r²SCAN+rVV10 predicts that a surface Cu atom (bonded to H and 7 Cu; 0.1 Å above the adsorbate-free surface's top heavy atom; one of 2 alike) beside the adsorbed product of the step NH3 → NH2* + H* (NH3 dissociates at a bond to H) on bare Cu(110) slab (adsorbate coverage of 0.93 per nm²) (remark: the product may have lower forms) has a Cu-H bond distance of 1.64 Å, a smallest bonded Cu–Cu distance of 2.45 Å and a longest Cu–Cu bond length of 2.54 Å.

r²SCAN gives an O atom (bonded to 2 In and 2 Ga; 2.91 Å from the defect) at an O vacancy (charge 0; the missing O was bonded to 3 Ga; nearest metals Ga at 1.5 Å, Ga at 1.5 Å, Ga at 2.4 Å, Ga at 3.0 Å and Ga at 3.0 Å) in amorphous indium-gallium oxide (1:2 In:Ga) (remark: such values missed their lab check; a learned potential made the glass) a C_Q (e²qQ/h) of ¹⁷O of 3.55 MHz and an electric field gradient asymmetry parameter of 0.78.